[r2SCAN+rVV10] 3R-ZnIn2S4: net magnetic moment μ = 0.00 μB/atom
[r2SCAN] rhombohedral Ni2GaGe2Sb [R-3m, rhombohedral]: net magnetic moment μ = 0.00 μB/atom
[r2SCAN] orthorhombic Nb7B4C4 [Immm, orthorhombic]: net magnetic moment μ = 0.00 μB/atom
[r2SCAN] Cs2ZnF4 [I4/mmm]: net magnetic moment μ = 0.00 μB/atom
[r2SCAN] wurtzite ZnS [P63mc]: net magnetic moment μ = 0.00 μB/atom
[PBEsol] orthorhombic LaOs2B2 [Fddd, orthorhombic]: net magnetic moment μ = 0.00 μB/atom
[r2SCAN] orthorhombic MgRhCu4 [Cmmm, orthorhombic]: net magnetic moment μ = 0.00 μB/atom
[r2SCAN] monoclinic Rh4Ga5 [C2/m, monoclinic]: net magnetic moment μ = 0.00 μB/atom
[BEEF-vdW] tetragonal Pd5SbP [P4/mmm, tetragonal]: net magnetic moment μ = 0.00 μB/atom
[PBE] hexagonal LaY [P63/mmc, hexagonal]: net magnetic moment μ = 0.00 μB/atom
[r2SCAN] hexagonal PrMgGa [P-62m, hexagonal] (remark: 4f moments left out): net magnetic moment μ = 0.00 μB/atom
[r2SCAN] baddeleyite-type NbON: net magnetic moment μ = 0.00 μB/atom
[r2SCAN] BaCuSb [P4/nmm]: net magnetic moment μ = 0.00 μB/atom
[vdW-DF3-opt2] alpha-ZrNI [Pmmn]: net magnetic moment μ = 0.00 μB/atom
[r2SCAN] cubic Ca4SiP4 [P-43n, cubic]: net magnetic moment μ = 0.00 μB/atom
[PBE] tetragonal BaCaSi [P4/nmm, tetragonal]: net magnetic moment μ = 0.00 μB/atom